First-principles data

When CdZnSn2Sb4 in I-4 is calculated with r2SCAN, the formation energy is -0.09 eV atom⁻¹.

When Ba3Mg2ZnCu6 in C2/m, No. 12 is calculated with TM, the DOS within ~0.4 eV of E_F is 0.542 states/eV per atom.

When Bi2GeO5 in Cmc2_1, No. 36 ((001) in-plane biaxial strain of +3%, no out-of-plane cell relaxation) is calculated with r2SCAN+rVV10, the strain energy E_s is 15.73 meV atom⁻¹ and the average in-plane stress (σ_xx + σ_yy)/2 (tensile > 0) is 5.315 GPa.

When SrYAg2 in P4/mmm, No. 123 is calculated with r2SCAN, the 300 K lattice-scattering resistivity in the basal plane is 19.43 micro-ohm cm, the phonon-limited resistivity along the c axis at 300 K is 25.18 micro-ohm cm, the electron-phonon coupling constant λ is 0.435 and the electronic mean free path at T = 300 K is 6.244 nm.